formula; symmetry; system; functional; remark; classical electron-capture energy barrier from the crossing of the configuration-coordinate curves, initial charge +2 [eV]
monoclinic HfO2; P21/c; Se on O's site, on the O site with 3 Hf neighbours at a mean 2.08 Å, net spin 0 μB at charge +2 and 1 μB at charge +1; hybrid DFT (HSE06); "it has rearranged away from the named sites; one charge is never the lowest (negative U); from an extrapolated curve; such barriers missed their lab check, and real ones can be far lower"; 0.20